At the PBE level, Hf2ZrTiO8 (No. 111) ((001) plane strained biaxially by -1.5%) shows a unit-cell parameter a of 5.003 Å, a c of 5.158 Å, a calculated density of 8.027 g/cm^3, a ⟨dNN⟩ of 1.990 Å, a minimum distance from O to its nearest neighbors of 1.866 Å and a d_max from O to its first coordination shell of 2.155 Å.

According to PBE+U, In2MnO5 (No. 36) has a unit-cell parameter a of 3.915 Å, a lattice parameter b of 10.52 Å and a c of 10.47 Å.

According to PBE, GeSb2SeTe3 (Imm2) has a unit-cell parameter a of 5.972 Å, a lattice parameter b of 6.103 Å, a c of 12.41 Å, a calculated density of 5.712 g/cm^3 and a ⟨dNN⟩ of 2.797 Å.

According to PBEsol, GdYbAl2O6 (No. 164) has a unit-cell parameter a of 3.435 Å, a c of 11.38 Å, a calculated density of 6.857 g/cm^3, a ⟨dNN⟩ of 1.929 Å, a minimum distance from Al to its nearest neighbors of 1.804 Å and a d_max from Al to its first coordination shell of 1.983 Å.

According to PBEsol, Ge3Si (No. 156) (under uniaxial strain of +3.6% in the [11-20] direction) has a unit-cell parameter a of 3.965 Å, a c of 19.51 Å, a calculated density of 4.511 g/cm^3, a ⟨dNN⟩ of 2.427 Å, a minimum distance from Ge to its nearest neighbors of 2.420 Å and a d_max from Ge to its first coordination shell of 2.477 Å.

According to PBE, ReCrO4 (No. 71) (under uniaxial strain of +2.25% in the [001] direction) has a unit-cell parameter a of 5.616 Å, a lattice parameter b of 6.571 Å, a c of 6.958 Å, a calculated density of 7.818 g/cm^3, a ⟨dNN⟩ of 1.942 Å and a minimum distance from Cr to its nearest neighbors of 1.913 Å.

According to PBEsol, AuCu3Sn4 (C2/m) has a unit-cell parameter a of 12.50 Å, a lattice parameter b of 4.196 Å, a c of 7.221 Å, a calculated density of 9.244 g/cm^3, a ⟨dNN⟩ of 2.591 Å and an interaxial angle β in the conventional cell of 125.1 deg.

At the PBEsol level, Mn2Ni4HgSi (No. 166) shows a unit-cell parameter a of 4.065 Å, a c of 20.40 Å, a calculated density of 9.784 g/cm^3 and a ⟨dNN⟩ of 2.380 Å.